Computed values

Formula  Functional  Remark  Result
ligand dissociation over Al-terminated Ni2Al3(10-11) (*Ni(CH3NC(CH3)NCH2) → *Ni + *CH3NC(CH3)NCH2)  harmonic transition-state theory on rev-vdW-DF2  this method missed its lab check on barriers; the saddle has no imaginary mode on a rigid slab  log10(kf/s⁻¹) at 200 °C 5.4; log10(kf/s⁻¹) at 300 °C 6.6; log10(kf/s⁻¹) at 400 °C 7.5
MoI3(ads) → MoI2(ads) + I(ads) on hexagonal MoSi2(10-11) (Si termination)  harmonic transition-state theory on optB88-vdW//rev-vdW-DF2  the same calculation in rev-vdW-DF2 missed its lab check on barriers; the surface itself rearranges; no saddle, as the path falls straight to the products  log10(kf/s⁻¹) at 200 °C 12.5; log10(kf/s⁻¹) at 300 °C 12.5; log10(kf/s⁻¹) at 400 °C 12.5; log10 of the reverse rate constant in s⁻¹ at 300 °C, per site at unit coverages 9.2